Computed values

DFT-r2SCAN predicts that a neutral P-on-In antisite (site 1 of 2) in In2Ga2Al3P7 (space group P1) (28-atom cell) has an average nearest-neighbor outward relaxation at the defect site of -0.083 Å and a maximum host-atom displacement of 0.302 Å.

DFT-HSE06 gives a neutral Tl vacancy (6-fold site) in Cs2Tl3Br5 (space group C2/m) (30-atom cell, from the pure elements) (remark: doubtful: it includes the strain energy of another functional's geometry) an energy of formation of 2.53 eV.

r²SCAN+SOC gives Pd3Te2Se2 (space group Cm) (remark: doubtful: it includes the strain energy of another functional's geometry) a ΔEf of -0.32 eV/atom.

r²SCAN+rVV10 gives a neutral V vacancy (site 2 of 2) in VSb2Se4 (space group C2/m) (28-atom cell) an average nearest-neighbor outward relaxation at the defect site of 0.110 Å and a maximum host-atom displacement of 0.213 Å.